Simulation summary

Compound, Space group, experiment, Functional, Result
VW7, "P4/mmm, No. 123", -, DFT (r2SCAN), room-temperature resistivity 5.0 uOhm cm
zinc aluminate spinel, -, "static permittivity 8.5 (spinel, ceramic, microwave frequency)", r2SCAN+D3(BJ)-ATM, ε(0) 8.5